| Formula | Symmetry | Theory | E_f [eV per atom] |
|---|---|---|---|
| Ga2PbBr6 | R3 | vdW-DF2 | -1.08 |